First-principles data

A nearest-neighbor $\mathrm{F_{i}}$–$\mathrm{H_{i}}$ pair in m-zirconium oxide (charge -1, spin 1/2, about C1 symmetry, nucleus: Zr with 7 O at 2.05 to 2.28 Å, 5.74 Å from the atom with the most spin) was studied in PBEsol on HSE06 geometries (remark: not checked against measurements; this charge is never the stable one), where its quadrupole coupling eQVzz/h of ⁹¹Zr equals -22.4 MHz. The point defect $\mathrm{Al_{Zr}}$ in ordered Hf$_{0.5}$Zr$_{0.5}$O$_{2}$ (Pc, No. 7) (polar orthorhombic phase, Hf and Zr in alternate (001) planes, charge 0, spin 1/2, about C1 symmetry, nucleus: Zr with 7 O at 2.00 to 2.47 Å, 2.47 Å from the atom with the most spin) was studied in PBEsol on HSE06 geometries (remark: a lower, rearranged state exists), where its quadrupole coupling eQVzz/h of ⁹¹Zr equals -34.9 MHz and its net spin on the atom (in its Voronoi cell) equals -0.007 electrons.